PBEsol predicts that the band of the Ge-Cl stretch of Cl bonded to Ge (one mode per cell) at the reacting site after the step SiH3Cl(g) → SiH3* + Cl* (at neighbouring atoms of two dimers in one row (bare Ge and bare Ge)) on (001) face of silicon (2×1 structure, rest of the surface covered with H) (slab model with a cell area of 2.4 nm²) (remark: not checked against measurements; the product may have lower forms) has a surface-normal component of the infrared intensity per cell of 12 km/mol.